Formula  Space group  Case  Functional  Remark  Result  experiment
SrCu2O3  Cmmm  at 15 GPa  DFT-r2SCAN  -  density of states within about 0.4 eV of the Fermi level 0.287 states/eV per atom; highest zone-centre vibration of the computed cell 668.2 cm⁻¹  -
tetragonal YPt3P  P4mm, #99  -  TM  -  density of states within about 0.4 eV of the Fermi level 0.480 states/eV per atom  -
1T-MnSe2  P-3m1  -  r2SCAN+rVV10  -  density of states within about 0.4 eV of the Fermi level 0.283 states/eV per atom; spin polarisation near the Fermi level 75.44 %; largest spin moment on one atom 3.425 μB  MnSe2 (cubic, Pa-3): ordered moment = 5 μB (for Mn, 4.2 K)
AgBSe2  C2/m  -  DFT-HSE06  -  density of states within about 0.4 eV of the Fermi level 0.244 states/eV per atom  -
cubic SiC2P4  Pn-3m, #224  -  r2SCAN+SOC  -  density of states within about 0.4 eV of the Fermi level 0.541 states/eV per atom  -
tetragonal Y6Zn2AlIn3  I4mm, #107  -  DFT-PBEsol  -  density of states within about 0.4 eV of the Fermi level 0.619 states/eV per atom  -
HfMoGe  Pnma  +1.5% uniaxial strain along [010]  WC  -  density of states within about 0.4 eV of the Fermi level 0.469 states/eV per atom  -
orthorhombic Sc2CoNi5B4  Cmmm, #65  -  DFT-r2SCAN  -  density of states within about 0.4 eV of the Fermi level 0.466 states/eV per atom; highest zone-centre vibration of the computed cell 695.3 cm⁻¹  -
rhombohedral PdPt2Te3Se3  R3, #146  -  vdW-DF3-opt2  -  density of states within about 0.4 eV of the Fermi level 0.407 states/eV per atom  -
tetragonal MnFeIn2  P4/mmm, #123  -  DFT-r2SCAN  -  density of states within about 0.4 eV of the Fermi level 0.460 states/eV per atom; spin polarisation near the Fermi level -28.43 %; highest zone-centre vibration of the computed cell 230.0 cm⁻¹; largest spin moment on one atom 3.833 μB  -
LaFe2Ge  R-3m  -  DFT-HSE06  -  density of states within about 0.4 eV of the Fermi level 0.544 states/eV per atom; spin polarisation near the Fermi level -46.26 %; largest spin moment on one atom 2.873 μB  -
triclinic Au6ZnCu2  P-1, #2  -  WC  -  density of states within about 0.4 eV of the Fermi level 0.293 states/eV per atom  -
orthorhombic Zr2Al  Amm2, #38  -  HISS  -  density of states within about 0.4 eV of the Fermi level 0.461 states/eV per atom  -
hexagonal Hf3ZrTi2N6  P-6m2, #187  -  DFT-r2SCAN  -  density of states within about 0.4 eV of the Fermi level 0.280 states/eV per atom  -
orthorhombic Hf2ZrGa3Al6  Fmmm, #69  under 6 GPa  DFT-r2SCAN  -  density of states within about 0.4 eV of the Fermi level 0.280 states/eV per atom  -
orthorhombic AgAu  Pmma, #51  -  mBEEF  -  density of states within about 0.4 eV of the Fermi level 0.260 states/eV per atom; energy of mixing from Au and Ag in the P63/mmc structure -75.32 meV/atom  -
monoclinic LaSn  P21/m, #11  -  BEEF-vdW  -  density of states within about 0.4 eV of the Fermi level 0.842 states/eV per atom  -
tetragonal Y8Si5C  I-4, #82  -  DFT-r2SCAN  -  density of states within about 0.4 eV of the Fermi level 0.340 states/eV per atom  -
trigonal TaZrVN3  P3, #143  -  HISS+SOC  -  density of states within about 0.4 eV of the Fermi level 0.216 states/eV per atom  -
hexagonal Sr2Ag6Al3Ga  P-6m2, #187  -  DFT (LDA)  doubtful  density of states within about 0.4 eV of the Fermi level 0.438 states/eV per atom  -
hexagonal Mo5WH6  P-62m, #189  -  r2SCAN-L  -  density of states within about 0.4 eV of the Fermi level 0.475 states/eV per atom; energy of mixing from WH and MoH in the P63/mmc structure -1.006 meV/atom  -
GaAlBSb3  Cm  -  r2SCAN+SOC  -  density of states within about 0.4 eV of the Fermi level 0.045 states/eV per atom  -
tetragonal TaVCu6Zn4  I4/mmm, #139  under 10 GPa  r2SCAN+SOC  -  density of states within about 0.4 eV of the Fermi level 0.450 states/eV per atom  -
orthorhombic SrPdSiGe2  Fmm2, #42  -  DFT-HSE06  -  density of states within about 0.4 eV of the Fermi level 0.300 states/eV per atom  -